Calculated properties

| formula | symmetry | functional | volume [Å³/atom] |
|---|---|---|---|
| MgHg4STe4 | Imm2 | DFT-PBEsol | 32 |
| tetragonal Sn8Co4Rh4Sr3Ba | I4mm, no. 107 | PET-OMat-S (machine-learned potential) | 22 |